Simulation summary

formula	space group	method	maximum local spin moment [μ_B]
orthorhombic Li2FeV3O8	Cmc21, #36	PBE+U	4.290